Mn3FeNi12 (P4/mmm) by PW91 → net moment 1.2 μB/atom